First-principles data

[harmonic transition-state theory on rev-vdW-DF2] reaction Rh(EtCp)(cod)* → Rh(cyclo[CCH2CH2CHCHCH2CH2CH])(EtCp)* + H* on Rh(211) precovered with 7.9 NH per nm², 1.78 nm² cell, cod: 1,5-cyclooctadiene (remark: this method missed its lab check on clean surfaces' barriers; may be too fast, as any rise to the separated fragments isn't counted): log10(k_f/s⁻¹) at 200 °C = 7.2, log10(k_f/s⁻¹) at 300 °C = 8.2, log10(k_f/s⁻¹) at 400 °C = 8.9
[harmonic transition-state theory on rev-vdW-DF2] the reaction HCOOH* → HCOO* + H* on Ru(0001) precovered with 5.9 O per nm², 1.02 nm² cell (remark: this method missed its lab check on clean surfaces' barriers): log10(k_f/s⁻¹) at 200 °C = 8.9, log10(k_f/s⁻¹) at 300 °C = 9.7, log10(k_f/s⁻¹) at 400 °C = 10.3, base-10 logarithm of the per-site reverse rate constant in s⁻¹ at 300 °C and unit coverages = 5.5